First-principles data

adsorbed C2H4 on Si(111):H with every surface Si site bearing one H (coverage 0.87 per nm², reacted: C2H5 (with H from the surface, on Si)) was studied in ωB97M-V//r²SCAN+rVV10 (remark: not checked against measurements; other products may be lower), where its reactive adsorption energy E_ads vs. gas-phase adsorbate (more negative = stronger binding) equals -1.59 eV. Within ωB97M-V//r²SCAN+rVV10, InMe3 adsorbed on dried amorphous SiO2, with strained, exposed Si and 1.4 free OH per nm² (coverage 0.69 per nm², reacted: split into InC2H6 (on O) and CH3 (on Si), 1 In-C bond opened) (remark: the same calculation in r2SCAN+rVV10 missed its lab check; one small patch, and a learned potential made the glass; the surface is metastable, as it has a lower form; other products may be lower) is found to have a reactive adsorption energy E_ads vs. gas-phase adsorbate (more negative = stronger binding) of -3.07 eV.